DFT results

Q: What does PBEsol on rescaled r2SCAN geometries give for HfSi2 (Cmcm) (remark: not checked against measurements)?
A: The bulk ballistic conductance per area at 300 K (along [1-10]) is 0.259 ×10¹⁵ S/m².

Q: What does HSE06 ΔSCF on r2SCAN+rVV10 geometries give for a surface As atom (bonded to 3 Ga, and to Ta of the adsorbate; 0.1 Å below the adsorbate-free surface's top heavy atom) beside intact adsorbed Ta(NMe2)5 on clean GaAs(110) surface (coverage 0.74 per nm²) (remark: its lab check passed, but had no case like this)?
A: The core-level As 3d5/2 binding-energy shift (relative to the substrate's own line) is -0.29 eV.

Q: What does HSE06 on r2SCAN geometries give for an H on metal at interstitial H (charge -1) in amorphous InGaO_x (In/Ga = 1/5) (remark: such values missed their lab check, which had only other elements; a learned potential made the glass; some sites include a lasting rearrangement of the glass; most sites probably have a lower form)?
A: The size of the quadrupole coupling C_Q of ²H (mean over the 9 sites where it's bonded to 1 In and 1 Ga) is 0.068 MHz.

Task: estimate the LAK on r2SCAN geometries result for an O atom (bonded to 2 Ga and 2 Zn; 3.74 Å from the defect) at an O vacancy with one H 4.0 Å away (charge -1; as H on metal; the missing O was bonded to 1 Ga and 2 Zn; the metals nearest to the vacant site are Zn at 1.4 Å, Zn at 1.7 Å, Ga at 2.1 Å, Ga at 3.1 Å and Zn at 3.2 Å) in amorphous GaZnO_x (Ga/Zn = 1/2) (remark: such values missed their lab check; a learned potential made the glass; metals trap two of the electrons, and in HSE06 such forms are almost never as stable as charge +1).
Answer: quadrupole coupling C_Q of ¹⁷O -3.63 MHz